Calculated properties

| Formula | Symmetry | System | Theory | Remark | Result |
|---|---|---|---|---|---|
| a free-standing (111) film of 3 cation layers cut from polar orthorhombic (Pca21) HfO2 | - | polar axis c, with 4 × (O replaced by 2 F) on each face per 45 Å² cell | HSE06 on r²SCAN+rVV10 geometries | not checked against measurements | relative energy of the parent bulk polymorph, referenced to bulk monoclinic P21/c 72.4 meV per cation |
| a-HfO2-coated MoS2 monolayer | - | O dangling bond (backed by three Hf) (charge -1; 1.5 Å into the amorphous HfO2 from the interface; nearest its centre are O at 0.0 Å, Hf at 2.1 Å and Hf at 2.2 Å) in a stack | PBEsol on HSE06+D3(BJ) geometries | atoms' shifts narrowly missed their lab check; one small model of the interface | initial-state ΔBE(O 1s) due to the defect (single atom, higher ΔBE of 2 site types 2.6 Å from defect center) -0.13 eV; initial-state shift in the 1s binding energy of one oxygen atom caused by the defect centered 2.7 Å away -0.26 eV; initial-state shift in the 1s binding energy of one oxygen atom caused by the defect centered 3.0 Å away -0.24 eV; initial-state shift in the 2p binding energy of one sulfur atom caused by the defect centered 3.2 Å away -0.21 eV; initial-state shift in the 1s binding energy of one oxygen atom caused by the defect centered 3.4 Å away -0.12 eV; initial-state shift in the 2p binding energy of one sulfur atom caused by the defect centered 3.8 Å away -0.15 eV |
| gaseous WF2Cl | - | name: chlorodifluorotungsten | binary-encounter-Bethe (BEB) theory on Hartree-Fock orbitals with an ωB97M-V threshold | not checked against measurements | total electron-impact ionization cross section Q_ion(10 eV) 0.0671 Å² |
| HfZrO4 | Pc | F on O's site next to La on Hf's site, polar orthorhombic phase, Hf and Zr in alternate (001) planes, charge +1, spin 1/2, on the O site with 1 Hf and 2 Zr at a mean 2.11 Å, about C1 symmetry, nucleus: Zr with 7 O at 2.02 to 2.29 Å, 4.02 Å from the atom with the most spin | HSE06 | a lower, rearranged state exists; the isotropic part is numerically unsure by about 3 MHz; the isotropic part lacks core polarization | smallest-magnitude principal value of the ⁹¹Zr hyperfine tensor -9.29 MHz; A(⁹¹Zr) principal value (middle in magnitude) -9.48 MHz; A(⁹¹Zr) principal value (largest in magnitude) -26.0 MHz |
| initially unpassivated rhodium (111) surface with oxygen adsorbed to an areal density of 16.1 atoms/nm² | - | reaction O(g) → O(surface), 0.75 nm² cell | r²SCAN+rVV10 | this method missed its lab check; r2SCAN+rVV10's magnetism here may be an artefact | cumulative average reaction energy up to this coverage, starting from zero -4.34 eV |
| AuAl2 | Fm-3m | dissolved Sn, rich limits set by the pure elements or spontaneous vacancies, ignoring other compounds | PBEsol on r²SCAN geometries | the same calculation in r2SCAN missed its lab check | activation energy for Al-vacancy-mediated diffusion at equilibrium under Au-rich conditions, referenced to the most stable site 1.87 eV; equilibrium activation energy Q for diffusion via Al vacancies in the Al-rich limit, measured from its lowest-energy site 2.60 eV |
| the reaction CH3OH* → CH2OH* + H* on Ru(10-15) precovered with 2.4 Me-amd per nm² | - | 1.69 nm² cell, Me-amd: N,N'-dimethylacetamidinate | RPBE//rev-vdW-DF2 | the clean surface's cell may differ in width | transition-state destabilisation relative to the clean surface, both energies referenced to the gas (positive = less stable) 0.87 eV |
| amorphous SiO2 with 4.1 F per nm² | - | etch step (*O)2SiF2 + HCl(g) → (*O)SiClF2 + *OH (HCl breaking the Si-O back bond; once the site has reacted with 1 HF), at the Si that starts bonded to F at 1.56, F at 1.57, O at 1.60 and O at 1.60 Å, whose 1.60 Å bond breaks, 1.45 nm² cell | HSE06-D3(BJ)//r²SCAN+rVV10 with a CCSD(T) cluster correction | r2SCAN+rVV10 missed its lab check on barriers; one patch of a glass that a learned potential made; one site of one small amorphous model; the surface is metastable, as it has a lower form | ΔE‡ relative to the adsorbed reactants 1.59 eV; TS energy relative to isolated reactants 1.33 eV; energy barrier for the reverse reaction 1.08 eV; overall reaction barrier, taken as the greatest climb from any state to one after it 1.59 eV |
| gaseous SbH2(SiMe3) | - | name: dihydrido(trimethylsilyl)antimony | binary-encounter-Bethe (BEB) theory on G0W0 levels//ωB97X-D3(BJ) | not checked against measurements | electron-impact ionisation rate coefficient for Maxwellian electrons at kT = 2 eV 8e-16 m³/s; electron-impact ionisation rate coefficient for Maxwellian electrons at kT = 3 eV 5.7e-15 m³/s; electron-impact ionisation rate coefficient for Maxwellian electrons at kT = 5 eV 3.3e-14 m³/s; electron-impact ionisation rate coefficient for Maxwellian electrons at kT = 10 eV 1.5e-13 m³/s |
| a-InZnO (In:Zn = 1:3) | - | Zn atom (bonded to 4 O; to 5 O without the defect; 3.90 Å from the defect) at interstitial H (charge -1; as a hydroxyl; nearest metals In at 2.4 Å, In at 2.5 Å, Zn at 2.6 Å, Zn at 2.8 Å and In at 3.0 Å) | r2SCAN | such values missed their lab check; a learned potential made the glass; it may ionize in a larger cell; metals trap two of the electrons, and in HSE06 such forms are almost never as stable as charge +1 | nuclear quadrupole coupling constant C_Q of ⁶⁷Zn 30.9 MHz; quadrupolar asymmetry parameter ηQ 0.27 |
| zinc blende GeSi | F-43m, no. 216 | substitutional Rh impurity at the Ge site (Rh_Ge), ordered model, neutral, 1 unpaired electron, 1e20 defects/cm³ | HSE06 (partly with r²SCAN force constants) + T-matrix and Boltzmann transport | the same calculation in r2SCAN missed its lab check; leaves out scattering by the defect's spin or reorientation; rough, as its electronic state depends on the k-points; the real, disordered material conducts heat much less well | mean phonon scattering rate at 0.5 THz due solely to defect-induced IFC changes 0.85 ns⁻¹; mean phonon scattering rate at 1 THz due solely to defect-induced IFC changes 71 ns⁻¹; mean phonon scattering rate at 1.5 THz due solely to defect-induced IFC changes 210 ns⁻¹; mean phonon scattering rate at 2 THz due solely to defect-induced IFC changes 48 ns⁻¹; mean phonon scattering rate at 3 THz due solely to defect-induced IFC changes 62 ns⁻¹; mean phonon scattering rate at 4 THz due solely to defect-induced IFC changes 67 ns⁻¹ |
| the reaction AlH* → Al* + H* on Al-terminated Ni2Al3(10-11) | - | - | r²SCAN+rVV10//rev-vdW-DF2 | this method puts whole depositions too far uphill | energy change of the surface reaction, each species adsorbed on its own -0.19 eV |